Simulation summary

LiTiNS in Pmmn by DFT-HSE06 → calculated Eg 1.30 eV
hexagonal CdCO3 in P-62c by DFT-HSE06 → calculated smallest direct band-gap energy Eg,dir 5.15 eV
triclinic LiMoS2 in P-1 by DFT-HSE06 → calculated smallest direct band-gap energy Eg,dir 1.64 eV
monoclinic NaB3O5 in P21/c by r²SCAN+rVV10 → calculated Eg 5.92 eV
PaO in Fm-3m, no spin by DFT-r2SCAN → density 13.77 g/cm³, E_coh 7.16 eV per atom, electronic density of states at the Fermi level N(EF) 2.04 per eV per atom [experimental value: PaO (B1, Fm-3m): density 13.4 g/cm³]
monoclinic CrVO3 in C2/c by DFT-PBE → volume 11.1 Å3/atom
orthorhombic LiMgFeH7 in Pmn21, compare: mixture by DFT (LDA) → volume V calculated within the local density approximation (LDA) 6.50 Å3/atom, LDA-calculated formation enthalpy ΔHf at 0 K -0.397 eV per atom
orthorhombic Cs2AgAlC6 in Pmm2 by DFT-r2SCAN → density 3.21 g/cm³, E_coh 5.05 eV per atom
orthorhombic LiAlS2 in Pmc21, gap: HSE06, wavelength: 589, thickness: 500 by r²SCAN+rVV10 → calculated EP at the smallest direct gap 0.00 eV
tetragonal Pd2CuGa in I4/mmm by DFT-r2SCAN → volume 13.7 Å3/atom
K2PdBr5 in P4/mmm by r²SCAN+rVV10 → volume 32.7 Å3/atom
tetragonal LaFe2As2 in I4/mmm by DFT-r2SCAN → density 7.03 g/cm³, energy relative to competing phases 53 meV atom⁻¹, E_coh 4.52 eV per atom, electronic density of states at the Fermi level N(EF) 0.33 per eV per atom
rhombohedral Be2B6ON6 in R-3m, non-spin-polarized by DFT-r2SCAN → density 3.26 g/cm³, E_coh 6.27 eV per atom, electronic density of states at the Fermi level N(EF) 0.072 per eV per atom
orthorhombic RhO(OH) in Pmn21 by DFT-r2SCAN → modulus of rigidity 95 GPa, modulus of elasticity 248 GPa
orthorhombic VFe2BeB4 in Pmmm by DFT-PBE → net magnetic moment μ 0.26 μB per atom
orthorhombic MgMn6In4Ge2 in Amm2 by DFT-r2SCAN → formation energy -0.08 eV per atom
monoclinic NaCrO2(SO4) in C2/m by r²SCAN+U (remark: the magnetic order is undecided) → largest atomic magnetic moment 0.83 μB, μ0M 0.10 T, energy gain of the FM state over the most stable alternative spin configuration 0.0 meV per magnetic atom
C6H12PON3 in R3m by r²SCAN+D4 → calculated Eg 4.43 eV
orthorhombic BOF in Pnma, scheme: MBD, parts: chains by PBE+MBD → volume calculated with PBE plus many-body dispersion (MBD) 11.63 Å3/atom, binding energy of chains in PBE+MBD 101 meV/Å
triclinic SiPNCl6 in P1 by r²SCAN+D4 → calculated Eg 4.44 eV
orthorhombic BaSrSiO4 in Pnma by DFT-r2SCAN → calculated Eg 5.65 eV
hexagonal Zr2TiB6 in P6/mmm by DFT-r2SCAN → formation energy -1.05 eV per atom
Na3Mn2O5 in P1 by r²SCAN+U (remark: the magnetic order is undecided) → largest atomic magnetic moment 3.40 μB, μ0M 0.78 T, energy gain of the FM state over the most stable alternative spin configuration 0.1 meV per magnetic atom
orthorhombic Sc2NiB2 in Immm by DFT-r2SCAN → modulus of rigidity 104 GPa, modulus of elasticity 254 GPa